Compound	Symmetry	Case	Theory	Remark	Result
amorphous In-Ga-O with In:Ga = 1:1	-	O atom (neighbours Ga at 1.88 Å (which has 4 O), In at 2.08 Å (5 O), In at 2.18 Å (5 O)), defect-free, quenched sample 6, 1 eV broadening, energy scale calibrated to ZnO's measured peak	r2SCAN with a full core hole	not checked against measurements; a learned potential made the glass	peak cross-section of the O K-edge absorption (1st of 2 peaks) 1.45 Mb; peak cross-section of the O K-edge absorption (2nd of 2 peaks) 0.81 Mb
Ti3SiC2	P63/mmc	vacancy-assisted Re migration, on Si's site, paired with a vacancy of Si	RPBE on r2SCAN geometries	not checked against measurements; activation energies built on it missed their lab check	migration barrier (within the (001) plane) 0.95 eV; top of the highest hop in which the guest moves (above the lowest guest-vacancy pair) 0.95 eV
first transition state in the aqueous cleavage of the Si-Si bond of SiH-Si under the dimer of a nine-atom cage cut from Si(100) and capped with H (a cluster model of silicon) by HF2⁻	-	3 further explicit waters, etchant at 1 mol/L, associative path; at this point: Si-F forms and 2 H transfers	B3LYP-D4/C-PCM	-	Si-Si distance (bond to the leaving group) 2.504 Å; magnitude of the imaginary frequency 41 cm-1; Si-F distance (forming bond) 1.814 Å; angle between the forming bond and the bond to the leaving group 176 degrees
amorphous Ga-Zn oxide (Ga:Zn = 5:1)	-	Ga atom (bonded to 4 O; 3.28 Å from the defect) at interstitial H (charge -1; as H on metal; nearest metals Ga at 1.6 Å, Ga at 1.6 Å, Ga at 2.9 Å, Ga at 3.0 Å and Ga at 3.3 Å)	HSE06 on r2SCAN geometries	such values missed their lab check; a learned potential made the glass; usually not the lowest form at this charge	quadrupole coupling C_Q of ⁷¹Ga 9.8 MHz